CaMn4Ge6 in I-42m was studied in GGA-PBEsol, where its minimum optical phonon frequency ω_min at the Γ point (imaginary modes negative) equals 55.02 cm⁻¹.
Within GGA-PBEsol, BeZnTe2 in Pmc21, #26 is found to have a minimum optical phonon frequency ω_min at the Γ point (imaginary modes negative) of 46.16 cm⁻¹.